First-principles data

NiMg2BaH8 in P-3m1, wavelength: 633, thickness: 10 by DFT-PBEsol => CIELAB b* 16, chroma C* 16, integrated solar absorptance A_sol of an optically flat surface 58 %, daylight transmittance at a film thickness of 10 nm 64 %, width of the spectral range with hyperbolic behavior 0.78 eV, reflectivity difference ΔR between polarisations at λ = 633 nm 44 points
PtMg2Li in Fm-3m, wavelength: 800, thickness: 10 by DFT-PBEsol => CIELAB b* 18, chroma C* 19, integrated solar absorptance A_sol of an optically flat surface 25 %, daylight transmittance at a film thickness of 10 nm 44 %, width of the spectral range with hyperbolic behavior 0.00 eV, reflectivity difference ΔR between polarisations at λ = 800 nm 0 points
BaGaAl3 in I4mm, wavelength: 250, thickness: 10 by DFT-PBEsol => CIELAB b* 0.00, chroma C* 1, integrated solar absorptance A_sol of an optically flat surface 37 %, daylight transmittance at a film thickness of 10 nm 13 %, width of the spectral range with hyperbolic behavior 0.00 eV, reflectivity difference ΔR between polarisations at λ = 250 nm 2 points
Sn3Cd3Lu2 in R-3m, wavelength: 633, thickness: 10 by DFT-r2SCAN => CIELAB b* 3, chroma C* 4, integrated solar absorptance A_sol of an optically flat surface 28 %, daylight transmittance at a film thickness of 10 nm 16 %, width of the spectral range with hyperbolic behavior 0.00 eV, reflectivity difference ΔR between polarisations at λ = 633 nm 4 points